Calculated properties

When ordered PbSn2Zn0.5Hg0.5Se4 (C2/m) is calculated with PBEsol, the volume is 25.4 Å³ per atom.